Simulation summary

Calculations on CH3CHNHCH3(ads) → CH3CNHCH3(ads) + H(ads) on the Rh(111) surface with harmonic transition-state theory on r2SCAN+rVV10//rev-vdW-DF2 (remark: the same calculation in rev-vdW-DF2 missed its lab check on barriers; the slab's lower magnetic state isn't used) yield a log₁₀ of the forward rate constant kf (s⁻¹) at 200 °C of 9.4, a log₁₀ of the forward rate constant kf (s⁻¹) at 300 °C of 10.0, a log₁₀ of the forward rate constant kf (s⁻¹) at 400 °C of 10.4 and a lg(k_rev/s⁻¹) at 300 °C, site-normalised, unit coverages of 6.6.